Calculated properties

Compound  Symmetry  Theory  Bulk modulus in the Reuss approximation at 300 K computed with a machine-learned force field [GPa]
Hf4Ru5Si  R-3m  a learned potential, Reuss's bound at 300 K, on a structure that the potential relaxed and DFT didn't  212.9